Task: estimate the r²SCAN result for CaMg2CdO4 [Cmmm, orthorhombic] ((001) in-plane biaxial strain of +1.5%).
Answer: volume 11.9 Å³/atom

Q: What does optPBE-vdW give for Sr2ZnAl6 [C2/m, monoclinic]?
A: The density of states within about 0.2 eV of the Fermi level is 0.378 states/eV per atom.